Formula; Case; Functional; Remark; Thermochemical threshold energy at 0 K [eV]
the gas-phase dissociative electron attachment e⁻ + Rh(NMe2)3 → Rh(NMe2)2 + NMe2⁻; -; ωB97M-V//ωB97X-D3(BJ); not checked against measurements; 1.80
dissociative (e,2e) reaction of gas-phase MoFCl leading to neutral MoCl and the F⁺ ion; -; ωB97M-V//ωB97X-D3(BJ); not checked against measurements; 22.53
the gas-phase dissociative ionization e⁻ + Ni(CO)2(SMe2) → Ni(CO)(SMe2) + CO⁺ + 2 e⁻; -; B2GP-PLYP-D3(BJ)//ωB97X-D3(BJ); not checked against measurements; 15.79
dissociative (e,2e) reaction of gas-phase AsF3 leading to neutral AsF2 and the F⁺ ion; -; PBE0-D3(BJ)//ωB97X-D3(BJ); not checked against measurements; 22.26
the gas-phase dissociative electron attachment e⁻ + TeO2(OH) → TeO(OH) + O⁻; -; ωB97M-V//ωB97X-D3(BJ); not checked against measurements; 1.03
dissociative electron attachment to gas-phase CH2FCH2F yielding F⁻ and CH2FCH2; parent molecule: 1,2-difluoroethane; B2GP-PLYP-D3(BJ)//ωB97X-D3(BJ); not checked against measurements; 1.33
the gas-phase dissociative ionization e⁻ + CuH(vtms) → CuH + SiMe3(vinyl)⁺ + 2 e⁻; vtms: vinyltrimethylsilane; PBE0-D3(BJ)//ωB97X-D3(BJ); not checked against measurements; 10.16
dissociative electron attachment to gas-phase HfFCl3 yielding Cl⁻ and HfFCl2; -; ωB97M-V//ωB97X-D3(BJ); not checked against measurements; 1.67
gas-phase dissociative electron attachment e⁻ + ZrCl4(SMe2) → ZrCl3(SMe2) + Cl⁻; -; ωB97M-V//ωB97X-D3(BJ); not checked against measurements; 1.11
the gas-phase dissociative electron attachment e⁻ + C3H6 → allyl⁻ + H; parent molecule: propene, allyl: allyl radical; r2SCAN-D4//ωB97X-D3(BJ); not checked against measurements; 3.09
gas-phase dissociative electron attachment e⁻ + Si(NEtMe)(OMe)3 → Si(NEtMe)(OMe)2⁻ + OCH3; -; ωB97M-V//ωB97X-D3(BJ); not checked against measurements; 3.89
gas-phase dissociative ionization e⁻ + HfCp2(OH)2 → HfCp2(OH)⁺ + OH + 2 e⁻; -; B2GP-PLYP-D3(BJ)//ωB97X-D3(BJ); not checked against measurements; 10.33
the gas-phase dissociative ionization e⁻ + Cu(acac)(CNMe) → Cu(acac) + CNMe⁺ + 2 e⁻; CNMe: methyl isocyanide, acac: acetylacetonato; ωB97M-V//ωB97X-D3(BJ); not checked against measurements; 13.10
gas-phase ion-pair formation e⁻ + GaH3(NCMe) → GaH3⁻ + MeCN⁺ + e⁻; NCMe: acetonitrile; B2GP-PLYP-D3(BJ)//ωB97X-D3(BJ); not checked against measurements; 12.46
gas-phase dissociative electron attachment e⁻ + MoCl3(NMe2) → MoCl2(NMe2) + Cl⁻; -; PBE0-D3(BJ)//ωB97X-D3(BJ); not checked against measurements; -0.09
dipolar dissociation (DD) channel e⁻ + IrO2Br2 → O⁻ + [IrOBr2]⁺ + e⁻ (gas phase); -; PBE0-D3(BJ)//ωB97X-D3(BJ); not checked against measurements; 11.12
gas-phase dissociative ionization e⁻ + IrCp(SMe2) → Ir(SMe2) + Cp⁺ + 2 e⁻; -; ωB97M-V//ωB97X-D3(BJ); "not checked against measurements; a ground state's spin is unsure"; 11.73
gas-phase dissociative electron attachment e⁻ + MeCN → CMe⁻ + N; parent molecule: acetonitrile; r2SCAN-D4//ωB97X-D3(BJ); not checked against measurements; 8.34
the gas-phase dissociative ionization e⁻ + 1-C6H12 → CH3CH2CH2CHCHCH2 + H⁺ + 2 e⁻; parent molecule: 1-hexene; PBE0-D3(BJ)//ωB97X-D3(BJ); -; 17.00
gas-phase dissociative electron attachment e⁻ + SiHMe(OEt) → SiHMe⁻ + OEt; -; r2SCAN-D4//ωB97X-D3(BJ); "not checked against measurements; a structure keeps a stray imaginary mode"; 2.89
reaction GaH(NH3)(g) + e⁻ → Ga(NH3)⁻(g, weakly bound fragment complex) + H(g); -; r2SCAN-D4//ωB97X-D3(BJ); not checked against measurements; 2.55
gas-phase DEA channel CoCl2(py) + e⁻ → Cl⁻ + CoCl(py); py: pyridine; ωB97M-V//ωB97X-D3(BJ); not checked against measurements; 0.19
reaction V(CF3)Cl3(g) + e⁻ → V(CF3)Cl2⁺(g, rearranged) + Cl⁻(g) + e⁻; -; PBE0-D3(BJ)//ωB97X-D3(BJ); not checked against measurements; 7.80
gas-phase dissociative electron attachment e⁻ + SiCpH3 → SiH3⁻ + Cp; -; B2GP-PLYP-D3(BJ)//ωB97X-D3(BJ); not checked against measurements; 1.75